Computed values

Formula  Space group  System  Method  Remark  Result
hexagonal La2Ni2I  P-6m2, #187  (11-20) biaxial strain, ε = -0.75%  PBEsol+SOC  -  electronic density of states near the Fermi level (within about 0.2 eV) 0.926 states/eV per atom
tetragonal ZnCu2  I4/mmm, #139  -  PBEsol  -  electronic density of states near the Fermi level (within about 0.2 eV) 0.282 states/eV per atom
monoclinic Ta2W2MoN5  C2, #5  at 8 gigapascals  PBEsol  -  electronic density of states near the Fermi level (within about 0.2 eV) 0.394 states/eV per atom
WZrS4  P-6m2  -  PBE+D3(BJ)  doubtful  electronic density of states near the Fermi level (within about 0.2 eV) 0.185 states/eV per atom
cubic ScNi2  Fd-3m, #227  -  LDA  -  electronic density of states near the Fermi level (within about 0.2 eV) 0.663 states/eV per atom
TiWAl2  Pmmm  +6.75% shear strain between [001] and [010]  r2SCAN  -  electronic density of states near the Fermi level (within about 0.2 eV) 0.467 states/eV per atom; average electron speed at the Fermi level 4.485 10⁵ m/s; total energy per atom referenced to zero strain 27.25 meV/atom; shear stress 8.325 GPa
hexagonal Au2In  P63/mmc, #194  -  LDA  -  electronic density of states near the Fermi level (within about 0.2 eV) 0.289 states/eV per atom
hexagonal Cu2CdSn  P-6m2, #187  (11-20) biaxial strain, ε = -1.2%  PBE  -  electronic density of states near the Fermi level (within about 0.2 eV) 0.462 states/eV per atom; average electron speed at the Fermi level 9.515 10⁵ m/s; average in-plane stress (tensile positive) -0.757 GPa